Simulation summary

KScZrTaN₄ (space group R3m) | r2SCAN | ΔHf: -1.52 eV atom⁻¹
BiGaF₈ (space group C2/m) | HSE06+D3 | calculated energy gap: 3.81 eV
Hf₃Au₂N₂ (space group Pmmn), (001) surface plane | r2SCAN | surface energy: 1.14 J m-2
Pb₂InTe₂Br (space group P2₁/m) | r²SCAN+rVV10 | crystallographic density Dx: 7.21 g/cm^3 | formation energy ΔEcp relative to the most competing phases: 48 meV per atom | crystal binding energy relative to isolated atoms: 3.09 eV atom⁻¹
Ag3Nb4O12 (space group R3) | r2SCAN | crystallographic density Dx: 6.20 g/cm^3 | formation energy ΔEcp relative to the most competing phases: 30 meV per atom | crystal binding energy relative to isolated atoms: 5.76 eV atom⁻¹ | Fermi-level density of states: 0.37 per eV per atom
GaAlS₃ (space group P31c) | r2SCAN | interlayer sliding barrier: 0.07 meV/Å^2 | sliding energy barrier (higher value if there are two interlayer gaps): 0.07 meV/Å^2
CsTi₆Ru₈Os₈Al₈As₂ (space group P4/mmm) | r2SCAN | Wulff shape flatness: 7.08 | 5 nm particle formation energy: -0.459 eV atom⁻¹
Mg₅MnO₆ (space group C2/m) | r²SCAN+U | shear elastic modulus: 119 GPa | Young's modulus: 288 GPa